DFT results

When Co(ClO4)2 (R-3) is calculated with r²SCAN+rVV10, the Cl quadrupolar coupling constant C$_Q$ (absolute value) is 6.24 MHz and the position of the highest-frequency peak in the chlorine NQR spectrum is 3.12 MHz.